Calculated properties

According to PET-MAD-S 1.6 (machine-learned potential), Ca2Pd3AuSi4 [C222] has a shear modulus (Hill average) of 42.72 GPa, a Young's modulus (Hill average) of 112.5 GPa, a highest zone-centre vibration of the computed cell of 389.8 cm⁻¹, an energy of mixing from CaPd2Si2 and CaAu2Si2 in the I4/mmm structure of -7.694 meV/atom, a Poisson's ratio (Hill average) of 0.316 and a longitudinal speed of sound in a polycrystal of 4.889 km/s. According to DFT-PBE, ordered In0.5Al0.25Ga0.25P0.75As0.25 [Cm] has a shear modulus (Hill average) of 36.80 GPa, a Young's modulus (Hill average) of 92.96 GPa, an energy of mixing from In2Ga2P3As and In2Al2P3As in the Cmm2 structure of 0.933 meV/atom, a Poisson's ratio (Hill average) of 0.263, a Vickers hardness (empirical estimate) of 5.557 GPa and a longitudinal speed of sound in a polycrystal of 5.195 km/s.